Formula & Symmetry & Theory & Static relative permittivity supplied to AMSET & Polar phonon effective energy ħω_eff [meV] \\
\hline
rhombohedral Mg4SSe3 & R3m & phonons at Γ and the response to a field (r²SCAN) & 6.6 & 45 \\